DFT results

## Os₃MnGd₂ (space group No. 194)
r²SCAN results
maximum atomic magnetic moment μ_max: 7.18 μB
magnetic polarization J: 1.16 T
magnitude of the spin polarisation of the Fermi-level density of states: 38 %
lowest energy among non-FM spin configurations, referenced to FM: -65 meV per magnetic atom